Mg9In4 in I4/m / r²SCAN / elastic stiffness constant C16 -2.1 GPa
LiZrSbS4 in Imma / r2SCAN shifted to the HSE06 gap / RI (long-wavelength limit) 3.05 / ion-clamped dielectric constant 9.28 / refractive index at 589 nm 3.85 / double refraction at long wavelengths 0.186 / optical anisotropy Δn (589 nm) 0.935 / lowest photon energy with direct absorption coefficient α_dir ≥ 1 μm⁻¹ 1.70 eV
MnPdAs in P-62m / r²SCAN / λ_dip (reflectance) 480 nm / reflectivity at the dip 41 %
Pd2ZrAl in P4/mmm / r²SCAN / absorptive part of the interband relative permittivity at 0.5 eV 41 / absorptive part of the interband relative permittivity at 0.75 eV 24 / absorptive part of the interband relative permittivity at 1 eV 24 / absorptive part of the interband relative permittivity at 1.25 eV 27 / absorptive part of the interband relative permittivity at 1.5 eV 20 / absorptive part of the interband relative permittivity at 2 eV 11
Ca2Ag12Al5 in R-3m / r²SCAN / g(E_F) 0.26 per eV per atom
MnCrN2 in I-42d / HSE06 / calculated band gap 0.06 eV
Ni7AlP2 in I4/mmm / r²SCAN / worst-axis resistivity scaling figure of merit ρ_0 × λ 18.2 ×10⁻¹⁶ Ω m²
Ni2MnF6 in P-31m / r2SCAN+U / valence band edge splitting ΔE_v between spin channels 1.32 eV / CBM offset between the two spin channels 0.49 eV
C6H5O3N in P2_1 / r2SCAN+rVV10 shifted to the HSE06 gap / lowest photon energy with direct absorption coefficient α_dir ≥ 1 μm⁻¹ 3.82 eV / calculated absorption onset energy minus bandgap 0.13 eV / lowest photon energy with direct absorption coefficient α_dir ≥ 10 μm⁻¹ 3.93 eV / direct optical absorption coefficient α at λ = 589 nm 0.00 per μm / ideal solar cell efficiency η (thickness L = 0.5 μm, direct absorption) 0.2 %
KTl2CrBr6 in R-3 / r2SCAN+U+rVV10 / principal EFG component V_zz at the K site 1.29 ×10²¹ V/m² / K-site field-gradient asymmetry parameter 0.00 / magnitude of e²qQ/h at the K site 1.88 MHz / highest zero-field quadrupole resonance frequency of the K nuclei 0.939 MHz / principal EFG component V_zz at the Tl site 2.16 ×10²¹ V/m² / Tl-site field-gradient asymmetry parameter 0.00
Ba3SrPt2O9 in P-3m1 / r²SCAN / E_form -1.95 eV per atom
Tb7CoI12 in R-3 / r2SCAN+rVV10 / number of electrons in occupied 5d states per Tb atom 2.1 / number of electrons in occupied 3d states per Co atom 7.7 / band center ε_3d − E_VBM of occupied Co states -1.73 eV / number of electrons in occupied 5p states per I atom 5.3 / band center ε_5p − E_VBM of occupied I states -4.22 eV
Rb3PuV2O8 in P-3m1 / r²SCAN / energy above the hull (EAH) 7 meV per atom / cohesive energy of the solid 5.39 eV per atom / crystal density 4.82 g cm⁻³ / energy of formation including the spin-orbit interaction -2.703 eV per atom
YScIn in I4mm / r²SCAN / ratio of absorption cross-section to particle volume for a small sphere suspended in water at wavelengths of 400 to 700 nm 17 μm²/μm³ / ratio of absorption cross-section to particle volume for a small sphere suspended in water at wavelengths of 700 to 1350 nm 5.6 μm²/μm³
UPt2Ge2 in P4/nmm / r²SCAN / worst-axis resistivity scaling figure of merit ρ_0 × λ 35.5 ×10⁻¹⁶ Ω m²
ZnIn4Ga5 in C2 / r²SCAN / incompressibility 50 GPa
Ba2PdPt4Sn3 in P-4m2 / r²SCAN / absorptive part of the interband relative permittivity at 0.5 eV 73 / absorptive part of the interband relative permittivity at 0.75 eV 33 / absorptive part of the interband relative permittivity at 1 eV 29 / absorptive part of the interband relative permittivity at 1.25 eV 20 / absorptive part of the interband relative permittivity at 1.5 eV 14 / absorptive part of the interband relative permittivity at 2 eV 15
C5H11Cl3GaN in P-1 / HSE06 / calculated band gap 6.68 eV
Y2CoIrSi4 in Amm2 / r²SCAN / average atomic basin volume of yttrium from Bader analysis 14.8 Å³ / average atomic basin volume of cobalt from Bader analysis 15.2 Å³ / average atomic basin volume of iridium from Bader analysis 25.3 Å³ / average atomic basin volume of silicon from Bader analysis 16.4 Å³
AgNpO4 in P2_1/c / r2SCAN shifted to the HSE06 gap+SOC / RI at 589 nm (23° from the c axis) 2.50 / refractive index n_b at 589 nm 2.69 / refractive index at 589 nm in a direction 41° from the a axis 3.56
NbV2Rh3 in P4/mmm / r²SCAN / average atomic basin volume of niobium from Bader analysis 13.9 Å³ / average atomic basin volume of vanadium from Bader analysis 9.7 Å³ / average atomic basin volume of rhodium from Bader analysis 17.5 Å³
Ra2MnF6 in P-3m1 / r2SCAN+U / volume 16.1 Å3/atom
Sr2Pt4Sn3Sb in P-4m2, 119Sn Mössbauer resonance / r²SCAN / average isomer shift relative to CaSnO3 or SnO2 1.74 mm/s
RbCoRhSe3 in P21/m / r²SCAN / mean net atomic charge of Rb from Bader analysis 0.81 e / mean net atomic charge of Co from Bader analysis 0.65 e / mean net atomic charge of Rh from Bader analysis 0.35 e / mean net atomic charge of Se from Bader analysis -0.60 e
YScIr in Pnma / r²SCAN / volume 22.0 Å3/atom
Ni2CuSb in I4/mmm / r²SCAN / absorptive part of the interband relative permittivity at 0.5 eV 5.9 / absorptive part of the interband relative permittivity at 0.75 eV 2.3 / absorptive part of the interband relative permittivity at 1 eV 2.3 / absorptive part of the interband relative permittivity at 1.25 eV 5.9 / absorptive part of the interband relative permittivity at 1.5 eV 7.5 / absorptive part of the interband relative permittivity at 2 eV 5.7
Ho10Mn13C18 in I-43m / r²SCAN / incompressibility 148 GPa
CuNpCl5 in C2/c / r2SCAN+U+rVV10 / net magnetic moment μ 0.43 μB/atom
In7Sn in Fm-3m / r²SCAN / DOS at E_F with SOC 0.46 per eV per atom
La2Zn3Sn in Fmmm / r²SCAN / logarithmic derivative of the magnetic moment with respect to volume 0.33 / inverse volume compressibility 59.9 GPa
Mn4CrO8 in C2/m / r2SCAN+U / energy above the hull (EAH) 78 meV per atom / crystal density 4.46 g cm⁻³
Ba4CaCu2Fe4F28 in C2 / r2SCAN+U / valence band edge splitting ΔE_v between spin channels 0.76 eV / CBM offset between the two spin channels 0.11 eV